DFT results

| formula | system | theory | remark | result |
|---|---|---|---|---|
| free-standing HfO₂ slab (parent phase: monoclinic P21/c, orientation: (001), cation layers: 6) | after adsorption of 2 HF per 26 Å² on each of the two surfaces | r2SCAN+rVV10 | not checked against measurements; sensitive to the arrangement of H | mean bond length of F bound to 1 cation (at the face with the lower vacuum level) 1.98 Å; mean Bader charge of F bound to 1 cation (at the face with the lower vacuum level) -0.74 e; average bond length of 2-fold coordinated F at the surface with the lower vacuum level 2.08 Å; mean Bader (AIM) charge per F atom bonded to 2 cations at the face whose vacuum level lies lower -0.77 e; average bond length of 3-fold coordinated O at the surface with the lower vacuum level 2.09 Å; mean Bader (AIM) charge per O atom bonded to 3 cations at the face whose vacuum level lies lower -1.30 e |
| vacuum-separated Hf₀.₅Zr₀.₅O₂ (111) slab containing 3 cation planes and constructed from the non-centrosymmetric orthorhombic structure (space group Pca2_1) | polar direction c, Hf/Zr/Hf/Zr plane sequence, per 45 Å² cell the positive face gains 1 F⁻ and the negative face has as many O replaced with F | r2SCAN+rVV10 | not checked against measurements | mean bond length of F bound to 1 cation (at the polarization's positive face) 1.96 Å; mean Bader charge of F bound to 1 cation (at the polarization's positive face) -0.74 e; mean M–(μ_2-O) bond distance on the face with positive bound charge 2.00 Å; average Bader charge of O_2c on the P+ surface -1.24 e; mean M–(μ_3-O) bond distance on the face with positive bound charge 2.17 Å; average Bader charge of O_3c on the P+ surface -1.33 e |
| free-standing ZrO₂ slab (parent phase: monoclinic P21/c, orientation: (111), cation layers: 3) | 49 Å² surface cell, 4 × (one O swapped for 2 F) on each of the top and bottom faces | r2SCAN+rVV10 | not checked against measurements | avg. bond length of surface F (bound to 1 cation) 1.90 Å; average atoms-in-molecules (AIM) charge per surface F atom bonded to 1 cation -0.66 e; average bond length of 2-fold coordinated surface F 2.14 Å; mean Bader charge of 2-coordinate fluorine at the surface -0.74 e; average bond length of 3-fold coordinated surface F 2.21 Å; mean Bader charge of 3-coordinate fluorine at the surface -0.78 e |